potassium manganese fluoride (KMnF₃) (I4/mcm, no. 140), Cr_Mn, sublattice concentration 1/8 by DFT-r2SCAN → unit-cell edge length a 5.831 Å, unit-cell parameter c 8.500 Å, doped-site bond distance d_avg, averaged over the 6 nearest neighbours 2.089 Å, per-atom volume change ΔV/V0 -0.186 %
magnesium boron nitride (Mg₃BN₃) (P4/mmm, no. 123), Li_Mg (4-fold site), sublattice concentration 1/24 by DFT-r2SCAN → unit-cell edge length a 3.079 Å, unit-cell parameter c 7.849 Å, doped-site bond distance d_avg, averaged over the 4 nearest neighbours 2.216 Å, per-atom volume change ΔV/V0 -0.274 %
TiZr₂GeO₈ (C222, no. 21), titanium-site vanadium, sublattice concentration 1/4 by DFT-r2SCAN → unit-cell edge length a 5.464 Å, lattice constant b 10.14 Å, unit-cell parameter c 5.464 Å, doped-site bond distance d_avg, averaged over the 6 nearest neighbours 1.957 Å, per-atom volume change ΔV/V0 0.028 %
TlHoS₂ (R-3m, no. 166) by DFT-PBEsol (remark: not the ground state) → unit-cell edge length a 3.962 Å, unit-cell parameter c 21.83 Å, D_calc 7.273 g/cm3, mean NN distance 2.826 Å, minimum distance between any two atoms 2.715 Å; vs measured: a = 4.04, c = 22.46 Å (alpha-NaFeO2 type)
Ti (P6/mmm) by DFT-r2SCAN → unit-cell edge length a 9.137 Å, unit-cell parameter c 8.471 Å; vs measured: a = 4.625, c = 2.813 Å (ω, hP2, metastable, decompressed)
Zn₃Mg₃Se₄Te₂ (P3m1, no. 156), Sb_Te (site 1 of 2), sublattice concentration 1/6 by DFT-r2SCAN → unit-cell edge length a 4.202 Å, unit-cell parameter c 20.82 Å, doped-site bond distance d_avg, averaged over the 4 nearest neighbours 2.642 Å, per-atom volume change ΔV/V0 -0.093 %
Cu₂Ag₅Co₇ (P3m1, no. 156) by DFT-r2SCAN → unit-cell edge length a 2.663 Å, unit-cell parameter c 30.46 Å
ordered In₀.₅Al₀.₅As₀.₆₂₅Sb₀.₃₇₅ (Cm, no. 8), P_As (site 3 of 5), sublattice concentration 1/10 by DFT-r2SCAN → unit-cell edge length a 28.08 Å, lattice constant b 4.273 Å, unit-cell parameter c 7.419 Å, doped-site bond distance d_avg, averaged over the 4 nearest neighbours 2.559 Å, per-atom volume change ΔV/V0 -0.636 %
Al₃Cu₂NiScY₂ (Amm2, no. 38), Pd_Cu, sublattice concentration 1/8 by DFT-r2SCAN → unit-cell edge length a 3.973 Å, lattice constant b 11.93 Å, unit-cell parameter c 6.851 Å, doped-site bond distance d_avg, averaged over the 9 nearest neighbours 2.833 Å, per-atom volume change ΔV/V0 0.352 %
L21 InAg₂Sc, Zn_Ag, sublattice concentration 1/16 by DFT-r2SCAN → unit-cell edge length a 6.730 Å, doped-site bond distance d_avg, averaged over the 8 nearest neighbours 2.889 Å, per-atom volume change ΔV/V0 -0.418 %
ordered In₀.₅Ga₀.₂₅Al₀.₂₅P (Pm, no. 6) by DFT-r2SCAN → unit-cell edge length a 6.978 Å, lattice constant b 4.012 Å, unit-cell parameter c 13.30 Å
K₂HTiF₇ (P2₁/m, no. 11), Bi_Ti, sublattice concentration 1/4 by DFT-HSE06 → unit-cell edge length a 6.192 Å, lattice constant b 6.136 Å, unit-cell parameter c 9.342 Å, doped-site bond distance d_avg, averaged over the 6 nearest neighbours 2.120 Å, per-atom volume change ΔV/V0 3.522 %